Simulation summary

Within DFT-PBE, Pb2HfTiO6 [P4mm] is found to have a calculated minimum direct band gap of 2.729 eV.
Within HSE06@PBE, HfZr3S8 [I-42m] is found to have a calculated minimum direct band gap of 2.026 eV.
Within HSE06@PBE, NbCsF6 [#148] (-1.5% axial strain in the [0001] direction) is found to have a calculated minimum direct band gap of 8.321 eV.
Within PBE0@PBE, Al3Ga2InSb6 [#6] is found to have a calculated minimum direct band gap of 1.953 eV.
PbSrSbI [#160] was studied in GLLB-SC, where its calculated minimum direct band gap equals 2.204 eV.
Within DFT-r2SCAN, ZnPbSeTe [#160] is found to have a calculated minimum direct band gap of 1.593 eV.
ZrHfY2O7 [#8] was studied in AM05, where its calculated minimum direct band gap equals 3.834 eV.
KCl was studied in GW (G₀W₀@PBE), where its calculated minimum direct band gap equals 8.048 eV. When it is measured, the band gap is 8.5 eV (rock-salt, approximate).
ZnCd3Se4 [I-42m] (-0.8% uniaxial strain along [110]) was studied in r2SCAN+rVV10+SOC, where its calculated minimum direct band gap equals 0.954 eV.
Within DFT-r2SCAN, Bi2Mn2Ba [#139] (biaxially strained by +3.6% in the (100) plane, cell otherwise fixed) is found to have a calculated minimum direct band gap of 0.602 eV.
Within DFT-PBE, YAlO3 [R32] (at 8 GPa) is found to have a calculated minimum direct band gap of 4.354 eV.
Within DFT-PBEsol, In2Sc3N5 [#166] ((0001) plane strained biaxially by -3%) is found to have a calculated minimum direct band gap of 1.495 eV.
Within B3LYP, PbF2 [#19] ([100], [010] shear strain component = +4.5%) is found to have a calculated minimum direct band gap of 5.969 eV. Measurements on unstrained PbF2 (cubic, Fm-3m) find a band gap of 5.0 eV.
TiSnSr2O6 [#123] (under 12 GPa) was studied in DFT-HSE06, where its calculated minimum direct band gap equals 4.903 eV.
Within HSE06@PBE, GaInPAs [#8] ((001) plane strained biaxially by -1.5%) is found to have a calculated minimum direct band gap of 0.844 eV.
layered perovskite Nb2Sr2O7 [#36] ((100) plane strained biaxially by -1.5%) was studied in PW91, where its calculated minimum direct band gap equals 2.773 eV. In the lab, unstrained Nb2Sr2O7 (layered perovskite, Cmc21) shows a band gap of 3.9 eV.